Formula  Symmetry  Case  Method  Remark  Formation energy [eV]
monoclinic Al3B5N8  Cm  neutral vacant N site (site 7 of 8), 32-atom cell, from the pure elements  PET-OMat-S (machine-learned potential)  -  5.33
B2 LuIr  -  neutral vacant Ir site, 32-atom cell, Ir-rich  r²SCAN  -  1.57
trigonal TaSi3C4  P3m1  neutral C self-interstitial, 32-atom cell, from the pure elements  PBEsol  doubtful: it includes the strain energy of another functional's geometry  1.79
MoPt  P-6m2  neutral Mo vacancy, under -1% of biaxial strain in the (0001) plane, 36-atom cell, Pt-rich  PBEsol  -  1.63
rhombohedral GST124 (GeSb2Te4)  R-3m  neutral vacant Te site (next to 3 Sb and 3 Te), 28-atom cell, from the pure elements  PET-OMAD-S (machine-learned potential)  -  0.51
rhombohedral ScZnInO4  R3m  neutral Zn on the Sc site, 28-atom cell, from the pure elements  MACE-MPA-0 (machine-learned potential)  -  5.30
orthorhombic GeSiO4  Cmmm  neutral Ge on the Si site, under -1.5% of biaxial strain in the (001) plane ({001} on the underlying tetragonal axes), 24-atom cell, from the pure elements  PBEsol  -  3.12
orthorhombic In5Ga2AlSb8  Amm2  neutral Ga on the Sb site (next to 2 Ga and 2 In), 32-atom cell, from the pure elements  PBE  -  1.16
trigonal SnSiC2  P3m1  neutral vacant C site (site 1 of 6), 36-atom cell, from the pure elements  PET-OMat-S+D3(BJ) (machine-learned potential)  -  0.58
tetragonal Ge5C  I-4m2  neutral vacant Ge site (site 1 of 3), 30-atom cell, Ge-rich  SevenNet-l3i5 (machine-learned potential)  -  0.09
AlAs  I-4m2  neutral As vacancy, under +1.5% of biaxial strain in the (001) plane, 32-atom cell, As-rich  PBE  -  4.25
GaAlN2  R-3m  neutral N interstitial, 32-atom cell, from the pure elements  PBE  doubtful: it includes the strain energy of another functional's geometry  4.52
tetragonal InAlP2  P-4m2  neutral P on the Al site, 32-atom cell, from the pure elements  SevenNet-0+D3(BJ) (machine-learned potential)  -  1.66
Ni2Al5  C2/m  neutral Al-on-Ni antisite, 28-atom cell, Ni-rich  PBEsol  -  2.13
trigonal In2Ga2SSe3  P3m1  neutral S on the Se site (site 1 of 3), under -0.5% of biaxial strain in the (0001) plane, 32-atom cell, from the pure elements  revPBE+D3(BJ)  doubtful: it includes the strain energy of another functional's geometry  -0.42
monoclinic Mg2CdZn2O5  Cm  neutral Cd on the Zn site (site 1 of 2), 30-atom cell, from the pure elements  PBEsol  doubtful: it relaxed to a cell whose proportions differ from the given one's by over 8%  1.05
InAlSb2  R3m  neutral Sb vacancy (next to 3 Al and 1 In), 28-atom cell, from the pure elements  r²SCAN  -  3.60
monoclinic W2Mo2SSe7  Pm  neutral vacant Se site (site 4 of 7), 24-atom cell, from the pure elements  r²SCAN+rVV10  doubtful: it includes the strain energy of another functional's geometry  3.22
trigonal ZrPCl  P3m1  neutral Zr self-interstitial, under +0.8% of biaxial strain in the (0001) plane, 27-atom cell, from the pure elements  SevenNet-l3i5 (machine-learned potential)  doubtful: it includes the strain energy of another functional's geometry  -2.19
MgCdZnO3  P3m1  neutral Zn-on-Mg antisite, 24-atom cell, from the pure elements  PBEsol+D3(BJ)  doubtful: it includes the strain energy of another functional's geometry  2.90
orthorhombic GaAl2P3  Imm2  neutral interstitial H, 30-atom cell, from the pure elements  RPBE  doubtful: it includes the strain energy of another functional's geometry  1.98
rhombohedral Ag3Co3Sn2  R-3m  neutral vacant Sn site, 32-atom cell, from the pure elements  PET-OMat-S (machine-learned potential)  -  1.87
NbSiC2  P63mc  neutral C vacancy (next to 1 Nb and 3 Si), 32-atom cell, from the pure elements  PBEsol  doubtful: it includes the strain energy of another functional's geometry  1.34
rhombohedral In4P3As  R-3m  neutral interstitial O, 32-atom cell, from the pure elements  r²SCAN+rVV10  doubtful: it includes the strain energy of another functional's geometry  -2.12